* trigonal vanadium(IV) oxide (P-3m1): PBE+D3(BJ) net spin moment 0.33 μB/atom
* tetragonal Ni₂CoFe₃ (P4/mmm), +2% (001) biaxial strain, out-of-plane dimension fixed: SevenNet-0 (machine-learned potential) energy difference ΔE with respect to the unstrained lattice 8.874 meV per atom, avg. in-plane stress (+ = tension) 6.085 GPa
* tetragonal In₅Cu₂ (I4/mmm), pressure: 4 GPa: PBE mean atomic volume 20.5 Å^3/atom
* alpha-caesium chloride, +1.5% (001) biaxial strain, out-of-plane dimension fixed: revPBE energy difference ΔE with respect to the unstrained lattice 2.128 meV per atom, avg. in-plane stress (+ = tension) 0.575 GPa
* MoSi (Cmmm): MACE-MPA-0 (machine-learned potential) mean atomic volume 14.2 Å^3/atom
* monoclinic AlGa₂BP₄ (Pm), -3% (001) biaxial strain: GFN1-xTB (tight binding) energy difference ΔE with respect to the unstrained lattice 18.94 meV per atom, avg. in-plane stress (+ = tension) -5.341 GPa
* orthorhombic AlGa₂Sb₃ (C222₁): r²SCAN bulk modulus B0 54 GPa
* tetragonal Mn₉PtFe₂ (P4/mmm), -1.5% strain applied along the [100] axis: LDA density of electronic states g(E) within roughly 0.4 eV on either side of the Fermi level 1.393 states/eV per atom, energy difference ΔE with respect to the unstrained lattice 2.447 meV per atom, σ_uniaxial (tensile > 0) -4.777 GPa
* In3GaSb2As2 (R3m): vdW-DF-C09 mean atomic volume 30.7 Å^3/atom
* trigonal Mo₃NbN₄ (P-3m1): PET-MAD-S 1.6 (machine-learned potential) Debye temperature from elastic wave velocities 679.6 K
* Mg2ZnO3 (P-3m1), +1.6% uniaxial strain along [1-100]: GLLB-SC hole effective mass mh* harmonically averaged over directions 1.289 m_e
* LaBiAl2O6 (I-42m): PBE electron band mass 0.31 m_e
* tetragonal ordered Ta₀.₇₅Nb₀.₂₅SiC₂ (I-4m2): PBEsol density of electronic states g(E) within roughly 0.4 eV on either side of the Fermi level 0.524 states/eV per atom
* cubic strontium titanium trioxide (Pm-3m): LDA bulk modulus B0 201 GPa [experiment: bulk modulus 174 GPa (perovskite, isotropic aggregate)]
* rhombohedral scandium orthoaluminate (R-3c): PBEsol (remark: doubtful: the cell is unstable against strain in DFT) single-crystal elastic constant C11 64.79 GPa, single-crystal elastic constant C12 541.1 GPa, single-crystal elastic constant C13 94.29 GPa, single-crystal elastic constant C33 321.6 GPa, single-crystal elastic constant C44 105.4 GPa
* cubic InLa₃N (Pm-3m), in the Lu₃InN lattice: PBE average nearest-neighbor distance 2.540 Å, avg. NN distance at the La site (2 neighbors) 2.346 Å
* monoclinic ordered W₀.₃₇₅Mo₀.₆₂₅N (Cm): PBEsol density of electronic states g(E) within roughly 0.4 eV on either side of the Fermi level 0.371 states/eV per atom
* orthorhombic CdNiPd₂ (Pmm2), non-spin-polarized: TPSS (remark: doubtful) density of electronic states g(E) within roughly 0.4 eV on either side of the Fermi level 0.917 states/eV per atom
* B3 silver monochloride: PBEsol (remark: doubtful) average electronic part of the relative permittivity 4.211, long-wavelength index of refraction (isotropic average) 2.052 [experiment: AgCl (NaCl type, Fm-3m): electronic permittivity 4.04; AgCl (cubic, Fm-3m): refractive index 2.0224 (at 1000 nm)]
* VSn2S3Se3 (P3m1): PBEsol net spin moment 0.12 μB/atom
* rhombohedral IrCo₃Si₄ (R3): r²SCAN (remark: doubtful: it includes the strain energy of another functional's geometry) ΔHf -0.50 eV/atom
* tetragonal Ru₂LaNaO₆ (P4/mmm), in the NaLaSn₂O₆ lattice: optB88-vdW net spin moment 0.33 μB/atom
* tetragonal Ga₂Ni₉Mn (P4/mmm): PBE unit-cell parameter a 3.577 Å, lattice parameter c 10.62 Å
* monoclinic SnGeSi₁₀ (Cm): r²SCAN electron band mass 0.26 m_e
* L12 SnPd₃, +1% strain along [111], no Poisson relaxation: PBE lowest ω_opt(Γ) (< 0 if imaginary) 96.97 1/cm
* h-magnesium monoxide (P6₃/mmc): HSE06@PBE calculated smallest direct gap 4.866 eV [experiment: MgO (Fm-3m): band gap 7.7 eV (approximate)]
* orthorhombic lead(II) zirconate (Amm2), -1% (001) biaxial strain: PBE electron band mass 0.36 m_e
* Pb2ZrTiO6 (I4mm): r2SCAN0 calculated smallest direct gap 4.990 eV
* orthorhombic Si₃ZrO₈ (Cmmm): r²SCAN ρ_calc 4.198 g/cm³, average nearest-neighbor distance 1.755 Å, unit-cell parameter a 5.521 Å, lattice parameter b 9.907 Å, lattice parameter c 4.389 Å, avg. NN distance at the Si site (8 neighbors) 2.156 Å
* rhombohedral Ta₂LiAgO₆ (R3): PBEsol (remark: doubtful) hole effective mass mh* harmonically averaged over directions 1.843 m_e
* monoclinic Ge₂SiN₄ (P2₁/m), -1.5% (001) biaxial strain: SevenNet-l3i5 (machine-learned potential) energy difference ΔE with respect to the unstrained lattice 5.830 meV per atom, avg. in-plane stress (+ = tension) -5.226 GPa
* trigonal Ta₃Ti₃C₄Si₂ (P3m1): r²SCAN (remark: doubtful: it includes the strain energy of another functional's geometry) ΔHf -0.79 eV/atom